{"formula": "Ag2GaBTeSe3", "sg": "P1", "xc": "DFT-HSE06", "remark": "doubtful: it includes the strain energy of another functional's geometry", "formation energy referenced to the I-4 phases of Ag2GaBSe4 and Ag2GaBTe4 [meV/atom]": 11.85}